According to PET-OMat-S (machine-learned potential), tetragonal MnRu5Ga4 (P4/mmm) has a lowest optical-branch frequency at the BZ center (negative for an imaginary mode) of 65.53 cm^-1.

At the PET-OMAD-S (machine-learned potential) level, tetragonal TaRu3Ge2 (P4/mmm) shows a lowest optical-branch frequency at the BZ center (negative for an imaginary mode) of 73.78 cm^-1.

According to SevenNet-0 (machine-learned potential), hexagonal SrZnOTe (P63mc) has a lowest optical-branch frequency at the BZ center (negative for an imaginary mode) of 39.75 cm^-1.

According to DFT-PBEsol, ZrTiNbN3 (I4mm) has a lowest optical-branch frequency at the BZ center (negative for an imaginary mode) of 155.8 cm^-1.

According to SevenNet-0 (machine-learned potential), Zr6AlO (R-3) has a lowest optical-branch frequency at the BZ center (negative for an imaginary mode) of -144.8 cm^-1.

According to DFT-PBEsol, RbK2Bi (P-6m2) has a lowest optical-branch frequency at the BZ center (negative for an imaginary mode) of 26.97 cm^-1.

According to DFT-r2SCAN, CoAuCu4Sn6 (P-3m1) has a lowest optical-branch frequency at the BZ center (negative for an imaginary mode) of 45.94 cm^-1.

At the DFT-PBEsol level, monoclinic CsZnBr3 (C2/m) shows a lowest optical-branch frequency at the BZ center (negative for an imaginary mode) of 20.71 cm^-1.

At the MACE-MPA-0 (machine-learned potential) level, tetragonal LaAu2In2 (I4/mmm) shows a lowest optical-branch frequency at the BZ center (negative for an imaginary mode) of 36.09 cm^-1.

At the SevenNet-l3i5 (machine-learned potential) level, trigonal W2Al (P-3m1) shows a lowest optical-branch frequency at the BZ center (negative for an imaginary mode) of 71.93 cm^-1.

According to PET-OMat-S+D3(BJ) (machine-learned potential), monoclinic Bi2Sb2STe5 (P2/m) has a lowest optical-branch frequency at the BZ center (negative for an imaginary mode) of 38.12 cm^-1.

At the SevenNet-0 (machine-learned potential) level, tetragonal CdHg2ZnS4 (I-42m) shows a lowest optical-branch frequency at the BZ center (negative for an imaginary mode) of 31.02 cm^-1.